Calculated properties

We ran HSEsol on CrS (P63/mmc) (remark: not the ground state) and found that its D(E) averaged from about 0.2 eV below to about 0.2 eV above EF is 0.263 states/eV per atom, its spin polarization ratio near the Fermi energy is 98.62 % and its highest spin magnetic moment among all atomic sites is 3.772 μB. Experimentally, CrS (C2/c) has an ordered moment of 3.4 μB (for Cr, 77 K).
We ran r2SCAN on Nb3Au4 (I4/mmm) and found that its D(E) averaged from about 0.2 eV below to about 0.2 eV above EF is 0.720 states/eV per atom.
We ran LDA on ordered Sr2.5Ca0.5Cd2 (P4/mmm) (+2% equibiaxial strain in (001)) and found that its D(E) averaged from about 0.2 eV below to about 0.2 eV above EF is 0.771 states/eV per atom.
When InCuCoCr (P4/nmm) is calculated with PBEsol, the D(E) averaged from about 0.2 eV below to about 0.2 eV above EF is 0.844 states/eV per atom, the spin polarization ratio near the Fermi energy is 43.59 % and the highest spin magnetic moment among all atomic sites is 2.472 μB.
We ran LDA on Al3Co2W3 (P-62m) and found that its D(E) averaged from about 0.2 eV below to about 0.2 eV above EF is 0.633 states/eV per atom.
We ran vdW-DF-cx on MnCrF6 (R-3) (lattice fixed to that of CrNiF6) and found that its D(E) averaged from about 0.2 eV below to about 0.2 eV above EF is 0.498 states/eV per atom, its spin polarization ratio near the Fermi energy is 94.16 % and its highest spin magnetic moment among all atomic sites is 3.492 μB.
We ran HSE06 on FeNb6Sb2 (P-62m) and found that its D(E) averaged from about 0.2 eV below to about 0.2 eV above EF is 0.508 states/eV per atom.
We ran AM05 on Al2AgPd6 (Fmmm) and found that its D(E) averaged from about 0.2 eV below to about 0.2 eV above EF is 0.356 states/eV per atom.
We ran WC on Nb2Zr2C3 (C2/m) and found that its D(E) averaged from about 0.2 eV below to about 0.2 eV above EF is 0.314 states/eV per atom.
When Co3Ni (R-3m) (+3% biaxial strain in the (0001) plane, other dimensions held) is calculated with LDA+SOC, the D(E) averaged from about 0.2 eV below to about 0.2 eV above EF is 1.243 states/eV per atom, the highest spin magnetic moment among all atomic sites is 1.614 μB and the highest atom-resolved orbital moment mL in absolute value is 0.079 μB.
We ran PBEsol on In3CuAg2 (P3m1) and found that its D(E) averaged from about 0.2 eV below to about 0.2 eV above EF is 0.324 states/eV per atom.
We ran rev-vdW-DF2 on CTe2 (P63/mmc) and found that its D(E) averaged from about 0.2 eV below to about 0.2 eV above EF is 0.528 states/eV per atom.
When Al5Ni4Cu (P3m1) (pressure: 2 GPa) is calculated with AM05, the D(E) averaged from about 0.2 eV below to about 0.2 eV above EF is 0.513 states/eV per atom.
When PdMnFe2 (Fm-3m) (pressure: 15 GPa) is calculated with PBEsol+SOC, the D(E) averaged from about 0.2 eV below to about 0.2 eV above EF is 1.714 states/eV per atom, the highest spin magnetic moment among all atomic sites is 2.416 μB and the highest atom-resolved orbital moment mL in absolute value is 0.051 μB.
We ran vdW-DF-cx on V2ZrCo3 (P4/mmm) and found that its D(E) averaged from about 0.2 eV below to about 0.2 eV above EF is 1.066 states/eV per atom, its spin polarization ratio near the Fermi energy is 25.26 % and its highest spin magnetic moment among all atomic sites is 1.065 μB.
When SnAlNi (F-43m) is calculated with mBEEF, the D(E) averaged from about 0.2 eV below to about 0.2 eV above EF is 0.318 states/eV per atom and the mean carrier speed at the Fermi energy is 10.14 10⁵ m/s.